Simulation summary

Calculations on the etch step (*Si)2(*SiF)SiF + F(g) → (*Si)2SiF2 + *SiF• (F• breaking the Si-Si dimer bond; biaxially strained by -2%) on Si(100)-(2×1), with one F on each dimer atom (1.14 nm² cell) with r2SCAN+rVV10 (remark: this method missed its lab check on barriers; for an etchant aimed at that atom, though a free one may go elsewhere; no saddle was found; semilocal DFT tends to lower or remove radicals' barriers) yield an activation energy relative to the start of the reaction path of 0.00 eV.
With RPBE//r2SCAN+rVV10, we obtain for the etch step (*Ge)SiH(OH)2 → *GeH + Si(OH)2(g) (Si(OH)2 leaving) on Ge(111):H (1 H per top Ge) (1.25 nm² surface cell) (remark: r2SCAN+rVV10 missed its lab check on barriers; the group first parts from its back bond) a reaction barrier height of 1.90 eV and a back-reaction barrier from an intermediate of 0.78 eV.
With RPBE//r2SCAN+rVV10, we obtain for the etch step *Ni + *I → NiI(g) (the Ni is an adatom, and takes I from the terrace) on Ni(111) + 1.2 I nm⁻² (terrace) (0.83 nm² surface cell) (remark: not checked against measurements) a barrier height of 0.12 eV and a reverse barrier from the adsorbed products of 0.13 eV.
With r2SCAN+rVV10, we obtain for the reaction Ta(NMe2)5 → Ta(NMe2)4* + NMe2* (dissociative adsorption) on bare α-Al2O3(0001) (1.37 nm² supercell) (remark: this method missed its lab check on barriers) a ΔE‡ relative to the adsorbed reactants of 0.31 eV, a transition state energy E_TS referenced to the non-interacting reactants of -2.50 eV, a reverse barrier of 1.62 eV and a maximum cumulative rise in energy from any state to a later one on the reaction profile, net of any dips of 0.31 eV.
Calculations on the reaction O-H* + O-SnMe(NMe2)2* → (O)2SnMe(NMe2)* + HNMe2 (later ligand exchange; following O-H* + SnMe(NMe2)3 → O-SnMe(NMe2)2* + HNMe2; the grafted Sn is bonded to one O and one OH of the surface) on hydroxylated rutile SnO₂(110) with terminal OH at 4.7 nm⁻² and bridging OH at 4.7 nm⁻² (1.29 nm² surface cell) with RPBE//r2SCAN+rVV10 (remark: r2SCAN+rVV10 missed its lab check on barriers; sensitive to the slab's thickness) yield a forward activation energy of 0.32 eV.
Calculations on the reaction ZnEt* → Zn* + Et* (further dissociation; following ZnEt2 → ZnEt* + Et*; the grafted Zn is bonded to three Ta of the surface) on Ta(110) clean surface (1.23 nm² surface cell) with RPBE//r2SCAN+rVV10 (remark: not checked against measurements) yield a forward activation energy of 0.81 eV and a reverse barrier of 0.47 eV.
With rev-vdW-DF2//r2SCAN+rVV10, we obtain for the ligand transfer F* + SiCl(CH3)3 → Cl* + SiF(CH3)3, which hands Cl to a top Hf atom (originally bonded to 5 F and 1 O) on am-HfO₂ with 6.7 F per nm² of surface (1.19 nm² surface cell) (remark: r2SCAN+rVV10 missed its lab check on barriers; one patch of a glass that a learned potential made; the barrier may be largely the molecule's release from another site; the surface is metastable, as it has a lower form) a reaction barrier with respect to the adsorbed reactant of 0.98 eV, an apparent activation barrier relative to the separated reactants of 0.25 eV and a reverse barrier from the adsorbed products of 0.86 eV.
Calculations on the reaction N-H* + BMe3 → N-BMe2* + CH4 (first ligand exchange) on β-Si₃N₄(0001) (NH₂: 6.0/nm², NH: 6.0/nm²) (1.50 nm² supercell) with HSE06-D3(BJ)//r2SCAN+rVV10 with a CCSD(T) cluster correction (remark: r2SCAN+rVV10 missed its lab check on barriers) yield a ΔE‡ relative to the adsorbed reactants of 1.70 eV, a transition state energy E_TS referenced to the non-interacting reactants of 0.74 eV, a reverse barrier from the adsorbed products of 2.38 eV and an overall energy barrier including desorption (largest rise from any state to a subsequent one) of 1.70 eV.
Calculations on the reaction O-H* + O-Pd(acac)* → (O)2Pd* + Hacac (later ligand exchange; following O-H* + Pd(acac)2 → O-Pd(acac)* + Hacac; the grafted Pd is bonded to one O and one OH of the surface) on a-SiO₂ (4.1 OH/nm²) (1.45 nm² supercell) with RPBE//r2SCAN+rVV10 (remark: r2SCAN+rVV10 missed its lab check on barriers; may be largely strain; one patch of a glass that a learned potential made) yield an activation barrier from the start of the path of 1.19 eV and a reverse barrier from the adsorbed products of 0.12 eV.
With rev-vdW-DF2//r2SCAN+rVV10, we obtain for the reaction GaCl(g) + H* → GaHCl* (insertion in a surface bond) at a surface N atom on hydrogen-covered AlN(000-1) (H on 75% of the outermost-layer atoms, 1.00 nm² cell) (remark: not checked against measurements) a ΔE‡ relative to the adsorbed reactants of 1.73 eV, a transition state energy E_TS referenced to the non-interacting reactants of 0.43 eV and a reverse barrier of 1.06 eV.
With ωB97M-V//r2SCAN+rVV10, we obtain for the reaction Te (adatom) + P (top layer) → Te (top layer) + P (adatom) (an adatom's exchange into the top layer) on bare GaP(110) surface (1.25 nm² surface cell) (remark: not checked against measurements) a forward activation energy of 1.20 eV and a reverse barrier of 0.51 eV.
With RPBE//r2SCAN+rVV10, we obtain for the reaction PH3(g) → PH2* + H* (dissociative adsorption) at neighbouring atoms of two dimers in one row (bare Ge and bare Ge) on clean Si(001)-(2×1) (2.36 nm² surface cell) (remark: r2SCAN+rVV10 missed its lab check on barriers; a state with two lone dangling bonds may have a lower, spin-polarized form; the adsorbed state is at another site) an activation energy with respect to the adsorbed reactant of 0.90 eV.
With HSE06-D3(BJ)//r2SCAN+rVV10, we obtain for the ligand transfer F* + TiCl4 → Cl* + TiFCl3, which hands Cl to a top Zr atom (originally bonded to 6 F) on beta-ZrF₄ (-111) (1.80 nm² surface cell) (remark: r2SCAN+rVV10 missed its lab check on barriers; a higher saddle may lie on the way) a reaction barrier with respect to the adsorbed reactant of 0.32 eV, an apparent activation barrier relative to the separated reactants of -0.29 eV, a reverse barrier from the adsorbed products of 0.35 eV and an overall barrier including desorption (largest rise from any state to a later one) of 0.70 eV.
Calculations on the reaction SiH2Cl2(g) + Cl* → H* + SiHCl3(g) (exchange with a surface group; the two bonds swap partners) at a surface Sn atom next to Ge on Cl-covered Ge(001)-2×1 (2.56 nm² cell) with ωB97M-V//r2SCAN+rVV10 (remark: not checked against measurements) yield an activation energy with respect to the adsorbed reactant of 1.44 eV, a relative energy of the transition state (zero = separated reactants) of 1.11 eV, a reverse barrier from the adsorbed products of 1.68 eV and an overall energy barrier including desorption (largest rise from any state to a later one) of 1.44 eV.
Calculations on the etch step *Ga + *OH + HF(g) + HF(g) → *Ga-F + HF(g) + H2O(g) (HF turning OH into H2O, with a second HF as the proton's relay) on GaN(0001) with 75% of the surface Ga atoms terminated by OH and 25% by H₂O (1.05 nm² surface cell) with r2SCAN+rVV10 (remark: not checked against measurements; a higher saddle may lie on the way; the polar slab has an unscreened field; the saddle covers only a later part of the step; the saddle may be that of another motion; the surface is metastable, as it has a lower form) yield an E_a from an intermediate of 0.37 eV, an apparent activation barrier relative to the separated reactants of -1.17 eV and an overall barrier including desorption (largest rise from any state to a later one) of 1.32 eV.
With rev-vdW-DF2//r2SCAN+rVV10, we obtain for the etch step CF4(g) → CF3 (on 3 Mo) + F (on 1 Mo) (CF4 breaking its C-F bond) on bare (001) surface of β-Mo₂N (1.44 nm² surface cell) (remark: not checked against measurements; its electronic state is in doubt; r2SCAN+rVV10's magnetism here may be an artefact; the surface is metastable, as it has a lower form) a reaction barrier with respect to the adsorbed reactant of 0.85 eV, an apparent activation barrier relative to the separated reactants of 0.70 eV, a reverse barrier of 3.04 eV and an effective activation energy E_a,eff (largest uphill climb from any state to a later one) of 0.85 eV.